Computed values

Na4InIr3S8 (R-3m) by r²SCAN => avg. Bader vol. (Na) 9.2 Å3, avg. Bader vol. (In) 14.9 Å3, avg. Bader vol. (Ir) 16.5 Å3, avg. Bader vol. (S) 24.5 Å3
Hf2TiInB (P4/mmm) by r²SCAN => E_form -0.46 eV per atom
Pr2O2(CN2) (P-3m1) by GW (G0W0 from r²SCAN) (remark: 4f levels left out) => computed minimum vertical gap between the valence and conduction bands 5.56 eV, quasiparticle residue at the top of the valence band 0.78, quasiparticle weight at the conduction band minimum 0.85
BaNpS3 (Pnma) by HSE06 => computed minimum vertical gap between the valence and conduction bands 2.11 eV
Sc3Ir2Pd (P4/mmm) by r²SCAN => spectral reflectance R(λ) at 450 nm 34 %, spectral reflectance R(λ) at 550 nm 48 %, spectral reflectance R(λ) at 633 nm 60 %, spectral reflectance R(λ) at 650 nm 62 %
C12H8AgN2O4 (P21/c) by r²SCAN+rVV10 shifted to the HSE06 gap => computed absorption onset relative to the band gap 0.01 eV, direct-transition absorption onset at α = 10 × 10⁴ cm⁻¹ 2.30 eV, absorption coefficient at 589 nm from direct transitions 0.00 per μm, ideal PCE at 0.5 μm absorber thickness (direct transitions only) 4.7 %
C14H12BrNO (P21) by r²SCAN+rVV10 => computed minimum vertical gap between the valence and conduction bands 3.15 eV
SrTiPt2Zn (I-4m2) by r²SCAN => unscreened plasma energy of the conduction electrons 2.89 eV, smallest principal Drude plasma energy ħω_p 2.38 eV, lowest plasmon frequency 10.42 eV, absorptance averaged over the solar spectrum in the opaque limit 49 %, T_lum (film thickness 10 nm) 30 %, width of the hyperbolic frequency range 0.00 eV
PbNiTeO6 (P-31c) by r²SCAN+U => minimum tellurium–oxygen bond distance d_min 1.94 Å, minimum nickel–oxygen bond distance d_min 2.15 Å, minimum lead–oxygen bond distance d_min 2.17 Å
Sn4Sb2P (R-3m) by r²SCAN+rVV10 => imaginary part of the dielectric constant due to interband transitions at 0.5 eV 40, imaginary part of the dielectric constant due to interband transitions at 0.75 eV 41, imaginary part of the dielectric constant due to interband transitions at 1 eV 70, imaginary part of the dielectric constant due to interband transitions at 1.25 eV 104, imaginary part of the dielectric constant due to interband transitions at 1.5 eV 79, imaginary part of the dielectric constant due to interband transitions at 2 eV 37
Ni2CuGa2 (P4/mbm) by r²SCAN => modulus of rigidity 48.1 GPa, Young's modulus 131 GPa, Poisson's ratio 0.36, D_calc 8.58 g/cm^3, inverse volume compressibility 159 GPa, universal anisotropy index A^U 1.4
Ni5Ga2Si (I4/mmm) by r²SCAN => atomic volume 11.2 Å^3/atom